Q: What does DFT (PBEsol) give for ordered K4Zn0.5Hg0.5PAs [Pm, no. 6]?
A: The ΔH_mix relative to K4HgPAs (R3m) and K4ZnPAs (R3m) is 1.226 meV/atom.